calcium magnesium germanide (CaMgGe₂) (Cmcm, No. 63) was studied in r2SCAN, where its density equals 3.86 g/cm³, its energy above competing phases equals 70 meV/atom, its cohesive energy equals 3.35 eV/atom and its states at Fermi level equals 0.28 per eV per atom.
Within r2SCAN+rVV10, gallium chromium telluride (Ga₃CrTe₆) (P2/c, No. 13) is found to have a density of 5.71 g/cm³, an energy above competing phases of 8 meV/atom, a cohesive energy of 3.18 eV/atom and a states at Fermi level of 0.07 per eV per atom.
Sc2AlN3 (Pmn21) was studied in r2SCAN, where its density equals 3.90 g/cm³, its energy above competing phases equals 148 meV/atom and its cohesive energy equals 6.18 eV/atom.
Within r2SCAN, scandium iridium oxide (Sc₂IrO₆) (P321, No. 150) is found to have a density of 5.97 g/cm³, an energy above competing phases of 25 meV/atom and a cohesive energy of 6.02 eV/atom.
Within r2SCAN+rVV10, lanthanum gallium phosphide (LaGa₂P₃) (Amm2, No. 38) is found to have a density of 4.59 g/cm³, an energy above competing phases of 166 meV/atom and a cohesive energy of 4.27 eV/atom.
Within r2SCAN+U+rVV10, ZnFeOCl₃ (P2₁, No. 4) is found to have a density of 2.95 g/cm³ and an energy above competing phases of 82 meV/atom.
tin carbide (SnC) (R-3m, No. 166) was studied in r2SCAN+rVV10, where its density equals 6.66 g/cm³, its cohesive energy equals 4.81 eV/atom and its states at Fermi level equals 0.058 per eV per atom.
When NaMnO2 (Pmmn) is measured, the density is 4.2 g/cm³ (β). β-NaMnO₂ was studied in r2SCAN+U, where its density equals 4.23 g/cm³ and its energy above competing phases equals -65 meV/atom.
Th2GeTe (R-3m) was studied in r2SCAN+rVV10, where its density equals 9.22 g/cm³, its energy above competing phases equals -44 meV/atom, its cohesive energy equals 5.99 eV/atom and its states at Fermi level equals 0.44 per eV per atom.
the Mo-Cu compound MoCu₆ (P6/mcc, No. 192) was studied in r2SCAN, where its density equals 9.18 g/cm³, its energy above competing phases equals 172 meV/atom, its cohesive energy equals 3.97 eV/atom and its states at Fermi level equals 0.55 per eV per atom.
Within PBEsol, the Sc-Hf-Ni compound ScHf₂Ni₉ (R-3m, No. 166) is found to have a density of 10.41 g/cm³, an energy above competing phases of 6 meV/atom and a states at Fermi level of 0.61 per eV per atom.
Within r2SCAN+rVV10, scandium indium sulfide (ScIn₃S₆) (Pmm2, No. 25) is found to have a density of 4.14 g/cm³, an energy above competing phases of 10 meV/atom and a cohesive energy of 4.18 eV/atom.
Within r2SCAN+U, Y2FeMoO6 (P21/c) is found to have a density of 5.97 g/cm³ and an energy above competing phases of 2 meV/atom.
Experiment gives BAsO4 (I-4) a density of 3.64 g/cm³. cristobalite-type BAsO4 (I-4) was studied in r2SCAN, where its density equals 3.63 g/cm³ and its cohesive energy equals 5.23 eV/atom.
iridium tungsten telluride (Ir₂WTe₆) (P-31m, No. 162) was studied in r2SCAN+rVV10, where its density equals 9.59 g/cm³, its energy above competing phases equals 196 meV/atom, its cohesive energy equals 4.36 eV/atom and its states at Fermi level equals 0.49 per eV per atom.
Ag2In2Te3S (C2) was studied in r2SCAN+rVV10, where its density equals 5.79 g/cm³, its energy above competing phases equals 22 meV/atom and its cohesive energy equals 3.15 eV/atom.
the Mg-V-Be compound MgVBe₂ (P4/mmm, No. 123) was studied in r2SCAN, where its density equals 3.12 g/cm³, its energy above competing phases equals 371 meV/atom, its cohesive energy equals 3.31 eV/atom and its states at Fermi level equals 0.36 per eV per atom.
Within r2SCAN, RhPd2 (Immm) is found to have a density of 11.87 g/cm³, an energy above competing phases of 60 meV/atom, a cohesive energy of 4.49 eV/atom and a states at Fermi level of 0.69 per eV per atom.
magnesium vanadium oxide (Mg₃V₂O₅) (Immm, No. 71) was studied in r2SCAN+U, where its density equals 4.40 g/cm³ and its energy above competing phases equals 5 meV/atom.
Within r2SCAN, ordered Sr₀.₄Ca₀.₆O (Immm, No. 71) is found to have a density of 4.12 g/cm³, an energy above competing phases of 28 meV/atom and a cohesive energy of 5.50 eV/atom.
indium tungsten oxide (In₄WO₅) (P4/nmm, No. 129) was studied in r2SCAN, where its density equals 6.78 g/cm³, its energy above competing phases equals 77 meV/atom, its cohesive energy equals 4.66 eV/atom and its states at Fermi level equals 0.14 per eV per atom.
La3Th4Ga3 (P21/m) was studied in r2SCAN, where its density equals 8.73 g/cm³, its energy above competing phases equals 51 meV/atom, its cohesive energy equals 4.77 eV/atom and its states at Fermi level equals 0.98 per eV per atom.
chromium tungsten fluoride (CrWF₆) (P2₁/m, No. 11) was studied in r2SCAN+U, where its density equals 5.48 g/cm³ and its energy above competing phases equals 17 meV/atom.
scandium magnesium silicide (Sc₃MgSi) (Cmce, No. 64) was studied in r2SCAN, where its density equals 2.79 g/cm³, its energy above competing phases equals 112 meV/atom, its cohesive energy equals 4.03 eV/atom and its states at Fermi level equals 0.69 per eV per atom.